Within PBEsol, Sr10As5ClBr4 (R-3m) (on the lattice of Ba10As5ClBr4) is found to have a mean distance to the nearest neighbour of 3.249 Å and a mean distance from the Sr site to its 6 nearest neighbours of 3.351 Å.
Within r2SCAN, ordered ZnSe0.8Te0.2 (I-4m2, No. 119) ([110]–[001] shear strain: +1.5%) is found to have a mean distance to the nearest neighbour of 2.476 Å, a shortest distance from Zn to its first shell of neighbours of 2.459 Å and a longest distance from Zn to its first shell of neighbours of 2.605 Å.
rock-salt InSb (+1.5% biaxial (001) strain at constant perpendicular cell length) was studied in r2SCAN, where its mean distance to the nearest neighbour equals 3.044 Å, its shortest distance from In to its first shell of neighbours equals 3.044 Å and its longest distance from In to its first shell of neighbours equals 3.089 Å.
Within PBE, WMoO6 (P21/m) (+3% uniaxial strain along [001], other dimensions held) is found to have a mean distance to the nearest neighbour of 1.829 Å, a shortest distance from O to its first shell of neighbours of 1.723 Å and a longest distance from O to its first shell of neighbours of 1.929 Å.